DD-PBE0 gives F_O in low-density a-InGaZnO4 (5.24 g/cm³) (on O site, pre-defect bond distances to Ga/In/In = 1.82/2.15/2.19 Å) (remark: a learned potential made the glass; not checked against measurements; one site in one model) an O-vacancy filling reaction energy vs. ½F2 (q_empty = 0, q_filled = +1, EF at CBM, favorable below zero) of -4.37 eV and an O-vacancy filling reaction energy vs. ½F2 (q_empty = +2, q_filled = +1, EF at CBM, favorable below zero) of -6.24 eV. optB88-vdW//rev-vdW-DF2 predicts that the (101) pentamolybdenum trisilicide surface (I4/mcm, tetragonal) (outer planes as cut: Mo/Mo/Si/Mo at depths of 0.0/0.7/1.1/1.3 Å, axes: 9.7 × 9.7 × 4.9 Å) (remark: not checked against measurements) has a surface energy σ (at mid-range chemical potentials) of 2.6 J/m². ωB97M-V//ωB97X-D3(BJ) gives the gas-phase dissociation ZnEt(NEt2)⁻ → ZnEt⁻ + NEt2 (remark: not checked against measurements; the ion is at best metastable) an energy change on dissociation at 0 K of 1.82 eV. DFT (r2SCAN) predicts that missing O atom near the interface of amorphous Al2O3 with amorphous InGaZnO4 (0.2 Å into the amorphous InGaZnO4 from interface 1, total charge +1, reaction: H in the O vacancy → the vacancy + H on a nearby anion) (remark: one path at one site in one model; the products have a lower arrangement; only H's modes are counted; not checked against measurements) has a zero-point energy correction to the forward activation energy, with hydrogen of -0.060 eV, a change in forward barrier height due to zero-point energy, deuterated of -0.042 eV, a ΔE_ZPE,rev (H) of -0.180 eV, a change in reverse barrier height due to zero-point energy, D case of -0.127 eV, a ΔZPE of reaction for H of 0.120 eV and a ΔE_ZPE (reaction, D) of 0.085 eV. r²SCAN+rVV10 predicts that the ligand transfer F* + SiCl2(CH3)2 → Cl* + SiFCl(CH3)2, which hands Cl to a top Al atom (originally bonded to 2 O and 2 F) on non-crystalline Al2O3 with 7.2 F atoms per square nanometre (1.11 nm² surface cell) (remark: this method missed its lab check on barriers; one patch of a glass that a learned potential made; the barrier may be largely the molecule's release from another site; the surface is metastable, as it has a lower form) has an energy barrier from the adsorbed state of 0.77 eV, an apparent activation barrier relative to the separated reactants of 0.01 eV and an activation energy of the reverse reaction, measured from the adsorbed products of 0.92 eV. DFT (r2SCAN) predicts that an In atom (neighbours O at 2.02, 2.15, 2.15, 2.23 and 2.37 Å; nearest metal Zn at 2.96 Å; 2.27 Å from the defect) at an O vacancy holding one H (charge 0; as H on metal; the missing O was bonded to 1 In, 1 Ga and 2 Zn; nearest metals In at 1.7 Å, In at 2.2 Å, In at 2.3 Å, Zn at 2.9 Å and Ga at 3.4 Å) in non-crystalline In–Ga–Zn oxide with [In]:[Ga]:[Zn] = 4:2:3 (remark: not checked against measurements; a learned potential made the glass; this method's Ga and In couplings were 30 to 70% too small in two measured radicals; the isotropic part lacks core polarization; this form is never the stable one in HSE06) has a ¹¹⁵In isotropic hyperfine coupling constant of 544 MHz, a ¹¹⁵In hyperfine interaction along the principal axis of weakest coupling of 508 MHz, a second-strongest principal hyperfine coupling to the indium-115 nucleus of 510 MHz and a strongest principal hyperfine coupling to the indium-115 nucleus of 614 MHz. HSE06-D3(BJ)//r²SCAN+rVV10 with a CCSD(T) cluster correction predicts that the etch step (*O)2SiF2 + HCOOH(g) → (*O)SiF2(OCHO) + *OH (HCOOH breaking the Si-O back bond; once the site has reacted with 1 HF) on a-SiO2 surface with OH coverage of 4.1 nm⁻² (Si site, starting coordination 2 F (1.57, 1.58 Å) + 2 O (1.60, 1.61 Å), rupture of the 1.61 Å bond, lateral cell area 1.45 nm²) (remark: r2SCAN+rVV10 missed its lab check on barriers; one patch of a glass that a learned potential made; one site of one small amorphous model; the surface is metastable, as it has a lower form) has an activation energy Ea with respect to the adsorbed reactant state of 0.97 eV, a transition state energy ETS referenced to the free reactants of 0.30 eV and a reverse barrier height of 0.14 eV. r²SCAN on r²SCAN+rVV10 geometries gives a free-standing (100) slab of polar orthorhombic (Pca21) Hf0.5Zr0.5O2 with 6 cation layers (c-axis polarization, alternating hafnium and zirconium planes, H2O uptake of 2 per 26 Å² per side) (remark: not checked against measurements; sensitive to the arrangement of H) a vacuum level offset ΔE_vac (positive polar face minus negative polar face) of 0.08 eV. HSE06 on r²SCAN geometries gives a Ga atom (bonded to 5 O; 3.64 Å from the defect) at an O vacancy (charge +2; the missing O was bonded to 1 In and 2 Ga; nearest metals Ga at 2.3 Å, Ga at 2.3 Å, Ga at 2.6 Å, Ga at 2.8 Å and In at 3.1 Å) in amorphous ternary oxide containing indium and gallium in a mole ratio of 1 to 1 (remark: such values missed their lab check; a learned potential made the glass) a gallium-71 quadrupolar coupling C_Q of -29.0 MHz. harmonic transition-state theory on optB88-vdW//rev-vdW-DF2 predicts that the decomposition of adsorbed Al(acac)Cl to adsorbed Al(acac) and an adsorbed chlorine atom on the Al/Co-terminated (110) surface of CoAl (acac: acetylacetonate) (remark: the same calculation in rev-vdW-DF2 missed its lab check on barriers; the program warned about an electronic state) has a log10 of the forward rate coefficient in s⁻¹ at 200 °C of 9.9, a log10 of the forward rate coefficient in s⁻¹ at 300 °C of 10.9 and a log10 of the forward rate coefficient in s⁻¹ at 400 °C of 11.5. optB86b-vdW on r²SCAN geometries gives Ag diffusion by exchange with a vacancy in tungsten disilicide (I4/mmm, tetragonal) (substitutional on the Si site, paired with V_Si) (remark: not checked against measurements; activation energies built on it missed their lab check) an Em in the (001) plane of 0.57 eV, an upper-bound activation energy for migration in three dimensions of 1.58 eV and a peak energy of the highest impurity–vacancy exchange step, measured from the most strongly bound impurity–vacancy pair of 0.40 eV. HISS gives Ru_Al in 2H-aluminum nitride (N↑ − N↓ equivalent to 2 μB at q = -1 and 3 μB at q = -2) (remark: the spin is unsure) a configuration coordinate displacement ΔQ for the -1/-2 transition of 4.59 amu^½ Å and a max. atomic displacement, -1/-2 of 0.44 Å.